Formula  Case  Method  Calculated band gap [eV]
NbMoTe4  atomically thin sheet, -0.5% biaxial strain in its plane  DFT-PBE  0.00